DFT results

When beta-Sn (I41/amd) (+0.5% uniaxial strain along [001]) is calculated with LDA, the N(E) within ~0.2 eV of E$_{F}$ is 0.489 states/eV per atom, the Fermi velocity averaged over the Fermi surface is 12.31 10⁵ m/s, the strain energy E$_{s}$ is 0.091 meV/atom and the uniaxial stress (+ tensile, − compressive) is 0.416 GPa.